DFT results

[HISS+SOC] CsKPdH4(100) surface (space group I-4m2), film 15.2 angstroms in thickness: IP = 5.6 eV
[PBEsol] LaYCu2O4(11-20) surface (space group P-3m1), film 3.7 angstroms in thickness: IP = 4.4 eV
[r2SCAN] Cd4HgS4Se(11-20) surface (space group R3m), film 6.2 angstroms in thickness: IP = 6.0 eV
[HISS] ScInZnSe3(110) surface (space group Cmcm), film 7.5 angstroms in thickness: IP = 6.0 eV
[rVV10] CoFCl (space group P2_1/m), free-standing 2D crystal, 1L: IP = 6.4 eV
[PBEsol] AcCuF6(11-20) surface (space group R-3m), film 7.1 angstroms in thickness: IP = 8.7 eV
[optPBE-vdW] CsRb3Au4 (space group R-3m), (11-20) surface, 11.5 Å film: IP = 3.9 eV
[HSE06] cesium borohydride(001) surface (space group F-43m), film 3.6 angstroms in thickness: IP = 7.1 eV